Computed values

[DFT-HSE06] zinc-blende carborundum, vacant carbon site (Va_C), 3C polytype, charge +1, spin 1/2, about Cs symmetry, nucleus: Si with 4 C at 1.88 to 1.89 Å, 3.03 Å from the atom with the most spin, mean of 4 alike: net spin on the atom (in its Voronoi cell) = 0.009 electrons, net s spin on the atom (in its PAW sphere) = 0.001 electrons, net p spin on the atom (in its PAW sphere) = 0.003 electrons, net d spin on the atom (in its PAW sphere) = 0.002 electrons
[r2SCAN+rVV10] single Mn atom on unsupported graphene with a six-carbon pore, one hexagon in size, whose 6 pore-edge atoms are substituted by O, saddle-point geometry for through-sheet diffusion: distance from the sheet's mid-plane = 1.61 Å, Bader charge of Mn = 0.73 e, Hirshfeld moment of Mn = 5.36 μB, net spin moment = 5 μB, shortest Mn-O distance = 2.12 Å, shortest Mn-C distance = 2.16 Å
[r2SCAN ΔSCF] A-type lanthanum sesquioxide, hydrogen-oxygen pair (H_i–O_i), charge +1, on the O site with 6 La at 2.73 Å, atom: O with 1 O at 1.47 Å and 4 La at 2.46 to 3.13 Å, bonded to the defect's own O (remark: such values missed their lab check): core-level O 1s binding-energy shift (relative to the same site in the perfect crystal) = 3.06 eV, core-level O 1s binding-energy shift (relative to the mean over O's sites in the perfect crystal) = 2.79 eV, initial-state part of the O 1s shift (relative to the same site in the perfect crystal) = 2.54 eV, final-state (screening) part of the O 1s shift (relative to the same site in the perfect crystal) = 0.52 eV
[r2SCAN+rVV10] In-substituted wurtzite AlN (25% of all cation sites) with neighboring c-plane cation layers filled one by one, Al36In12N48 periodic cell, no epitaxial constraint, relaxed lattice (remark: not checked against measurements): lattice constant a = 3.198 Å, lattice constant c = 5.226 Å
[ωB97M-V//ωB97X-D3(BJ)] gaseous ReS2⁺, cation of: rhenium disulfide (remark: a ground state's spin is unsure): ground-state spin multiplicity = 3
[HSE06-D3(BJ)//r2SCAN+rVV10] Si0.5Ge0.5(100)-(2×1), with one F on each dimer atom, etch step (*Ge)SiF3 + HF(g) → *GeH + SiF4(g) (HF breaking the last Si-Ge back bond; once the site has reacted with 2 F2), Si site, starting bonds (Å): F 1.56, F 1.59, F 1.59, Ge 2.36, cell 1.22 nm² (remark: r2SCAN+rVV10 missed its lab check on barriers; a higher saddle may lie on the way; one random arrangement of the alloy; other bonds change too; the saddle covers only a later part of the step; the saddle covers only part of the step): reverse barrier (from the adsorbed products) = 2.00 eV
[r2SCAN with half a core hole] InGaZnO4 quenched into the amorphous state at 270 K ps⁻¹, O atom (neighbours Zn at 1.92 Å (which has 4 O), Zn at 2.03 Å (4 O), In at 2.09 Å (6 O), In at 2.28 Å (6 O); 1.77 Å from the defect) at an O vacancy (charge +2; the missing O was bonded to 1 In, 1 Ga and 2 Zn; nearest metals Zn at 1.6 Å, In at 2.3 Å, Zn at 2.3 Å, Ga at 2.7 Å and In at 3.4 Å) (remark: such values missed their lab check; a learned potential made the glass): shift of the onset of the O K-edge absorption (relative to the same atom without the defect) = 0.54 eV, shift of the centroid of the O K-edge absorption (relative to the same atom without the defect) = 0.04 eV
[r2SCAN molecular dynamics] fluorinated m-HfO2(-111) (18.3 F/nm²), one impact of a neutral 25 eV Ar atom, incident along the normal, aimed at a point 0.1 Å from the highest atom, which is F, on a line that passes 0.08 Å from F 1.8 Å above the top and 0.69 Å from Hf at the top, slab at 0 K, depths below the host's highest atom, negative above it (remark: the total energy wasn't well conserved; one trajectory, not a mean): kinetic energy of the slab (at 1.2 fs) = 0.00 eV, kinetic energy of the slab (at 7.1 fs) = 0.00 eV, kinetic energy of the slab (at 13.1 fs) = 0.08 eV, kinetic energy of the slab (at 19.9 fs) = 3.75 eV, kinetic energy of the slab (at 21.6 fs) = 5.63 eV, kinetic energy of the slab (at 55.3 fs) = 16.52 eV